Calculated properties

ZrO₂ (space group Pca2₁), polar orthorhombic structure with a > c > b, pulled along [010], all other stress components relaxed to zero
functional: r2SCAN
distance between the Zr-O neighbours that the load stretches most (at 0% tensile strain): 2.038 Å
distance between the Zr-O neighbours that the load stretches most (at 1% tensile strain): 2.047 Å
distance between the Zr-O neighbours that the load stretches most (at 2.5% tensile strain): 2.060 Å
distance between the Zr-O neighbours that the load stretches most (at 5% tensile strain): 2.086 Å
distance between the Zr-O neighbours that the load stretches most (at 7.5% tensile strain): 2.121 Å
distance between the Zr-O neighbours that the load stretches most (at 10% tensile strain): 2.168 Å